{"compound": "Hf0.5Zr0.5O2:Cr (18.8 cat%) in the monoclinic P21/c phase with compensating V_O on 4.69% of sites", "system": "stress-free, one quasi-random Hf13Zr13Cr6O61 cell", "method": "r2SCAN+rVV10", "monoclinic angle [degrees]": 98.8, "cell volume normalised by the number of cation sites [Å^3]": 33.80}
{"compound": "amorphous In-Zn-O with In:Zn = 1:3", "system": "O atom (neighbours Zn at 2.02 Å (which has 4 O), Zn at 2.03 Å (4 O), In at 2.20 Å (5 O), In at 2.24 Å (6 O)), defect-free, quenched sample 6", "method": "LAK ΔSCF on r2SCAN geometries", "remark": "not checked against measurements; a learned potential made the glass", "ΔEB(O 1s) with respect to the pristine-film O average [eV]": -0.13}
{"compound": "amorphous SiO2 with 4.1 OH per nm²", "system": "reaction O-H* + O-NbCl4* → (O)2NbCl3* + HCl (later ligand exchange; following O-H* + NbCl5 → O-NbCl4* + HCl; the grafted Nb is bonded to one O and one OH of the surface), 1.45 nm² cell", "method": "transition-state theory on ωB97M-V//r2SCAN+rVV10", "remark": "r2SCAN+rVV10 missed its lab check on barriers; a higher saddle may lie on the way; one patch of a glass that a learned potential made; the products lie above the transition state", "log10 k (k in s⁻¹) at 100 °C": 5.1, "log10 k (k in s⁻¹) at 200 °C": 6.7, "log10 k (k in s⁻¹) at 300 °C": 7.6, "log10 k (k in s⁻¹) at 400 °C": 8.3}
{"compound": "bare Mo(110)", "system": "band of the bend of CH bonded to two C and two Mo (mixed with the C-C stretch of CH bonded to two C and Mo; the highest in wavenumber of 7 such; one mode per cell) at the reacting site before the step C5H5* + H* → CpH (earlier: CpH dissociates at a bond to H), 1.1 nm² cell", "method": "r2SCAN+rVV10", "remark": "such values missed their lab check in r2SCAN+rVV10", "harmonic vibrational frequency [1/cm]": 1357, "harmonic wavenumber with deuterium substituted for hydrogen [1/cm]": 1233}